formula  symmetry  system  theory  calculated bandgap [eV]
Zr₂Nb₉  C2/m  -  WC  0.00
ZrPbO₄  I4₁md  -  hybrid DFT (HSE06)  2.41
(112̄0)-oriented CaZnAsH surface  R3̄m  film 8.2 angstroms in thickness  HISS  2.38
YCu₃Ga₂  P6₃/mmc  -  hybrid DFT (HSE06)  0.00
(100)-oriented Ru₃Rh surface  Imm2  film 8.1 angstroms in thickness  DFT (PBEsol)  0.00
NbCrN  P4/nmm  -  HISS  0.00
CaCu2Al2  P4/nmm  (100) surface, 6.2 Å film  hybrid DFT (HSE06)  0.00
In₂TeSe  P3̄m1  two-dimensional crystal, 2-layer  HSE12s  1.59